Simulation summary

Within r²SCAN, Cs4Mg3Br4Cl6 in I4/mmm is found to have a bulk elastic modulus of 25 GPa. KAu5Ga8 in P-3m1, no. 164 was studied in r²SCAN, where its bulk elastic modulus equals 56 GPa. silver aluminum selenide in P212121, no. 19 was studied in r²SCAN+rVV10, where its bulk elastic modulus equals 45 GPa. SrBi4Si3O13 in P63, no. 173 was studied in r²SCAN, where its bulk elastic modulus equals 77 GPa. Within r²SCAN, Tc3N in P63/mmc, no. 194 is found to have a bulk elastic modulus of 353 GPa. Within r²SCAN, Sc3S2Cl2 in R-3m, no. 166 is found to have a bulk elastic modulus of 30 GPa. Within r²SCAN, Ga8ON7 in P3m1, no. 156 is found to have a bulk elastic modulus of 180 GPa. Within r²SCAN, KBa2Nb4O12 in I4/mmm, no. 139 is found to have a bulk elastic modulus of 195 GPa.